{"compound": "O vacancy near the o-HfO₂(100)/a-SiO₂ interface", "system": "5.0 Å into the amorphous SiO2 from interface 1, total charge 0, reaction: Si-Si + H2 → Si-H + H-Si", "method": "r2SCAN", "remark": "one path at one site in one model; may include a change elsewhere in the stack; not checked against measurements", "energy change from the isolated neutral site and gaseous H₂ to the initial state [eV]": 0.00, "apparent reaction barrier measured from the isolated neutral site and gaseous H₂ [eV]": 2.01, "energy of the final state with respect to the neutral site plus free H₂ [eV]": -0.82}
{"compound": "near-interface Hf-O bond (regular, non-defective) in the HfO₂/Ge(001) stack", "system": "1.8 Å into the amorphous HfO2 from interface 1, the upper (001) face of Ge against HfO2, total charge 0, reaction: Hf-O + H2 → Hf-H + H-O", "method": "HSE06", "remark": "one path at one site in one model; an end point may not be fully relaxed; not checked against measurements", "energy change from the isolated neutral site and gaseous H₂ to the initial state [eV]": 0.33, "energy of the final state with respect to the neutral site plus free H₂ [eV]": 1.31}